DFT results

TaRu5Si4(110) slab (space group P4/mmm, No. 123), 6.2-Å-thick slab by HISS → work function 4.89 eV
Pd2CuSn4 (space group R-3m, No. 166) by PET-OMAD-S (machine-learned potential) → volume 20.4 Å³/atom
CrP4, slab cut parallel to the (001) plane, ~11 Å thick, outermost P replaced by Sb by PBEsol+DMFT → largest lasting moment of a d shell in the paramagnet 1.278 μB, largest instantaneous moment of a d shell 2.291 μB, mass enhancement of the quasiparticles 1.937
BaMgS2O8 (space group R-3, No. 148), Te_S, substituted fraction x = 1/8 by r2SCAN meta-GGA → lattice constant a 4.942 Å, lattice constant c 22.17 Å, mean distance from the doped site to its 4 nearest neighbours 1.812 Å, change in volume per atom 2.535 %
Mg3NiIn3Ge2 (space group P-62m), (10-10) surface, 18.8 Å film by DFT (PBEsol) → surface energy 0.67 J/m2
BaPdNiZn(11-20) slab (space group R3m, No. 160), 8.6-Å-thick slab by r2SCAN+rVV10 → work function 3.06 eV
Na2CaPbCl6 (space group R3, No. 146), Se_Cl (site 2 of 2), substituted fraction x = 1/18 by HSE06 hybrid DFT → substitution energy 2.86 eV
Sn2SiGe3 (space group I-4m2, No. 119), neutral Ge_Sn, 30-atom simulation cell by r2SCAN meta-GGA → density of states within about 0.4 eV of the Fermi level 0.035 states/eV per atom
TaNb3W5 (space group Imm2, No. 44) by DFT (PBEsol) → energy of formation -0.06 eV/atom
CaLa2RhS5O (space group P1, No. 1) by r2SCAN meta-GGA → calculated band gap 0.00 eV
MgCdS2 (space group P-4m2, No. 115) by HSE06 hybrid DFT → calculated band gap 3.14 eV
V3Mn2Co(110) slab (space group P4/mmm, No. 123), 4.0-Å-thick slab by r2SCAN meta-GGA (remark: doubtful: it includes the strain energy of another functional's geometry) → surface energy 2.74 J/m2
ZnCuW2S8 (space group C2) by r2SCAN+rVV10 → mean distance from Zn to its 4 nearest neighbours 2.329 Å, mean distance from Cu to its 4 nearest neighbours 2.265 Å
WRhPt (space group Imm2) by OFR2 (remark: doubtful: it includes the strain energy of another functional's geometry) → energy of formation -0.30 eV/atom
NbNiSi (space group P4/nmm, No. 129) by DFT-LDA (remark: doubtful: it includes the strain energy of another functional's geometry) → energy of formation -0.75 eV/atom
rock-salt RaO(110) slab, 10.0-Å-thick slab by HSE06 hybrid DFT → calculated band gap 1.81 eV
Ni2Se3S (space group C2/m) by MACE-MPA-0 (machine-learned potential) (remark: doubtful: it includes the strain energy of another functional's geometry) → energy of formation -0.24 eV/atom
Sc5Fe2Cu (space group Fmmm, No. 69), Li_Cu, substituted fraction x = 1/4 by r2SCAN+rVV10+SOC (remark: doubtful: it includes the strain energy of another functional's geometry) → substitution energy 1.12 eV
Cd25Fe2S27 (space group Imm2), close pair by DFT (PBEsol) (remark: doubtful: the moment doesn't fit the electron count, so bands are partly filled on this k-mesh) → net spin moment of the cell 8.75 μB, largest spin moment on one atom 3.442 μB
Pd3S2(10-11) slab (space group R32, No. 155), 17.5-Å-thick slab by HSE06 hybrid DFT → calculated band gap 0.00 eV
Ca10PbSb5 (space group C2/m, No. 12), dopants on nearby sites by HSE06 hybrid DFT (remark: doubtful: it includes the strain energy of another functional's geometry) → interaction energy of the pair (negative for attraction) -0.130 eV
RbVCl6(010) slab (space group C2/m, No. 12), 6.9-Å-thick slab by r2SCAN meta-GGA → surface energy 0.05 J/m2
Mg4NiCu2 (space group R-3m) by DFT-LDA → density of states within about 0.2 eV of the Fermi level 0.416 states/eV per atom
YSc2Al (space group P4/mmm, No. 123), La_Y, substituted fraction x = 1/8 by PET-MAD-S 1.6 (machine-learned potential) → substitution energy 0.27 eV